Computed values

1. Y2Re4SiGeC2 (Amm2): DFT (PBE) density of states within about 0.2 eV of the Fermi level 0.498 states/eV per atom
2. GeSi2N4 (Pm), -3% biaxial strain in the (100) plane: HSE06@PBE computed band gap 5.47 eV
3. Ta2WCN2 (Pm): DFT (PBE) mean distance from the W site to its 6 nearest neighbours 2.151 Å
4. Fe3NiB4 (Imm2): MACE-MPA-0 (machine-learned potential) shear modulus (Hill average) 140.6 GPa, Young's modulus (Hill average) 353.2 GPa, Poisson's ratio (Hill average) 0.256, longitudinal speed of sound in a polycrystal 7.732 km/s, transverse speed of sound in a polycrystal 4.426 km/s, elastic Debye temperature 738.4 K
5. MnGe4Se2Te3 (I4mm), +1% uniaxial strain along [001]: DFT (PBE) uniaxial stress, positive in tension 0.673 GPa
6. TiSnS2Se2, sheet: DFT (PBE) work function 5.95 eV
7. TiMoH (Cm): MACE-MPA-0 (machine-learned potential) bulk modulus 186 GPa
8. InGaAsSb (Pmm2): DFT (PBEsol) (remark: doubtful: it includes the strain energy of another functional's geometry) formation energy -0.13 eV per atom